DFT results

Crystal & Method & Result \\
\hline
cation-ordered rock-salt Li$_3$NbO$_4$ (110)/orthorhombic InOF (101) & r2SCAN+rVV10 & work of separation (WoS) 1.22 J m⁻²; shortest film–substrate distance 1.87 angstrom; interfacial dipole energy 0.0188 eV \\
rhombohedral Ge$_4$As$_2$Te$_7$ (0001)/orthorhombic FeP$_2$ (010) & r2SCAN+rVV10 & work of separation (WoS) 0.527 J m⁻²; shortest film–substrate distance 2.37 angstrom; interfacial dipole energy -0.788 eV \\
orthorhombic ScAlN$_2$ (010) [wurtzite (10-10)]/tetragonal AgYTe$_2$ (100), fit 3 & r2SCAN+rVV10 & work of separation (WoS) 1.12 J m⁻²; shortest film–substrate distance 2.11 angstrom; interfacial dipole energy -2.70 eV \\
face-centered cubic Pt (100)/cubic La (100), fit 2 & r2SCAN+rVV10 & work of separation (WoS) 4.55 J m⁻²; shortest film–substrate distance 2.58 angstrom; V$_{CPD}$ 3.02 eV \\
rhombohedral LiCoO2(10-14)/cubic Si(110) interface, fit 2 & r2SCAN+rVV10 & work of separation (WoS) 1.87 J m⁻²; shortest film–substrate distance 1.72 angstrom; interfacial dipole energy -1.27 eV \\
R-3m BaTiF6(11-20) on I-42d CuGaS2(101) & r2SCAN+rVV10 & work of separation (WoS) 0.222 J m⁻²; shortest film–substrate distance 2.01 angstrom; interfacial dipole energy -0.972 eV \\
ReO3-type ScF$_3$ (110)/monoclinic Nb$_2$O$_5$ (001) & r2SCAN+rVV10 & work of separation (WoS) 1.23 J m⁻²; shortest film–substrate distance 2.02 angstrom; interfacial dipole energy 1.87 eV \\
cubic CuI (110)/rhombohedral LaAlO$_3$ (11-20) & r2SCAN+rVV10 & work of separation (WoS) 0.593 J m⁻²; shortest film–substrate distance 1.85 angstrom; interfacial dipole energy 0.592 eV \\